We ran HSE on t-phase HfO2 (space group P42/nmc) with 6.25 cation% Al and 6.25 cation% Ta (fully relaxed, single Hf28Al2Ta2O64 SQS) (remark: not checked against measurements; the tetragonal cell is distorted, and is tetragonal only on average) and found that its theoretical band-gap energy (counting any defect levels) is 5.52 eV.
When BN_ads → B_ads + N_ads on Al3Ta(110), Al-terminated is calculated with r²SCAN+rVV10//rev-vdW-DF2 (remark: not checked against measurements), the reaction energy relative to isolated adsorbed species, without coadsorbate interactions is 1.60 eV.
We ran r²SCAN on an O atom (of a hydroxyl; neighbours In at 2.07 Å (which has 6 O), In at 2.21 Å (4 O), In at 2.54 Å (7 O); H at 0.973 Å; 0.97 Å from the defect) at interstitial H (charge -1; as a hydroxyl; nearest metals In at 2.4 Å, In at 2.5 Å, In at 2.8 Å, In at 2.9 Å and In at 2.9 Å) in amorphous phase of In-Ga-Zn-O with 4:1:1 cation stoichiometry (remark: not checked against measurements; a learned potential made the glass; it may ionize in a larger cell; metals trap two of the electrons, and in HSE06 such forms are almost never as stable as charge +1; includes a lasting rearrangement of the glass; without the cell's charged background, about 0.2 eV higher per unit of positive charge; with the core hole its sign may differ) and found that its initial-state oxygen 1s core-electron binding energy minus its mean value in the film without defects is 0.88 eV and its defect-induced initial-state shift in the O 1s binding energy of the same atom is 1.11 eV.
We ran rev-vdW-DF2 on pseudomorphic Pd on Ag(110) (remark: the same calculation in r2SCAN+rVV10 missed its lab check on wetting) and found that its film growth energy per atom for ML 1 with unstrained bulk metal as the reference (negative sign = wetting) is 0.31 eV, its differential formation energy per atom of monolayer 2 (reference: unstrained bulk metal) is 0.16 eV, its differential formation energy per atom of monolayer 3 (reference: unstrained bulk metal) is 0.08 eV, its energy per unit area to cover the bare substrate with one monolayer taken from the bulk metal is 0.41 J/m2, its per-atom atomization energy of the first adsorbed monolayer, to free atoms and the bare substrate is 3.72 eV and its energy per atom to bury the first monolayer beneath the top substrate layer is -0.37 eV.
When a polar Pca2_1 Hf0.5Zr0.5O2(001) slab between the (110) faces of two molybdenum electrodes shorted together (8 cation planes thick, ordered alloy, bcc Mo strained to fit the film, abrupt single-domain model, polarization counted from cubic fluorite, with 1/2 O added for each outermost cation at its top interface, polarized away from the top interface, planes counted from the interface that the polarization points away from) is calculated with r²SCAN+rVV10 (remark: not checked against measurements), the out-of-plane polar displacement of cations relative to anions in cation layer 7 is 0.29 angstrom.
When the hydrolytic cleavage of the Si–N bond in water, aided by H3PO4, at a SiH-NH vertex of the otherwise H-capped Si4(NH)6 cage used to model silicon nitride (associative attack at 1 molar etchant, with 3 more water molecules included explicitly) is calculated with r²SCAN-D4/SMD//B3LYP-D4 (remark: this method missed its lab check; in ωB97M-V/SMD it lies below a neighboring minimum, so is no barrier from that side), the Gibbs free energy of TS2 (Si–N bond cleavage with H transfer) relative to the separated reactants at 25 °C is -26.3 kJ mol⁻¹.
We ran r²SCAN on monoclinic ZrO2, space group P21/c, doped with manganese (9.38% of cation sites) and containing 4.69% compensating oxygen vacancies (fully relaxed, single Zr29Mn3O61 SQS) (remark: not checked against measurements) and found that its minimum pseudocubic lattice parameter is 5.173 angstrom, its intermediate axis length of the pseudocubic unit cell is 5.195 angstrom and its largest pseudocubic lattice parameter is 5.331 angstrom.
We ran LAK on r²SCAN geometries on an O atom (bonded to 2 In and 2 Zn; 3.01 Å from the defect) at interstitial H (charge -1; as H on metal; nearest metals Zn at 1.6 Å, In at 2.0 Å, Zn at 2.8 Å, Zn at 3.5 Å and Zn at 3.6 Å) in amorphous In-Ga-Zn oxide (In:Ga:Zn = 2:1:2) (remark: such values missed their lab check; a learned potential made the glass; usually not the lowest form at this charge) and found that its ¹⁷O C_Q is 2.85 MHz.
We ran r²SCAN-D4//ωB97X-D3(BJ) on the gas-phase DEA reaction YH2 + e⁻ → YH + H⁻ (remark: not checked against measurements) and found that its thermochemical threshold at 0 K is 2.31 eV.
We ran r²SCAN+rVV10 on the etch step (*C)3SiH + HCl(g) → (*C)2SiHCl + *CH (HCl breaking the Si-C back bond) on 4H-SiC(0001), with one H on each top Si atom (0.98 nm² cell) (remark: this method missed its lab check on barriers; on the hexagonally stacked one of this polytype's two terraces) and found that its activation energy from the adsorbed state is 2.67 eV, its energy of the transition state with respect to the infinitely separated reactants is 2.55 eV, its reverse barrier is 1.45 eV and its overall E_a (max. rise from any state to a later state) is 2.67 eV.
We ran HSE06 on r²SCAN geometries on an O atom (bonded to 2 In and 1 Ga; 3.25 Å from the defect) at interstitial H (charge +1; as a hydroxyl; nearest metals In at 2.5 Å, In at 2.7 Å, Zn at 2.7 Å, In at 2.9 Å and In at 3.1 Å) in amorphous phase of In-Ga-Zn-O with 10:1:1 cation stoichiometry (remark: such values missed their lab check; a learned potential made the glass) and found that its ¹⁷O C_Q is 5.08 MHz.
When gaseous ClO3 (name: chlorine trioxide) is calculated with r²SCAN-D4//ωB97X-D3(BJ) (remark: this method's mean absolute error is over its lab check's limit), the adiabatic electron affinity EA_ad is 3.76 eV.